Calculated properties

When the (0 1 0) facet of C1 N2 Zr8 [C2/m] (d_slab = 7.7 Å) is calculated with hybrid DFT (HSE06), the computed band gap Eg is 0.00 eV.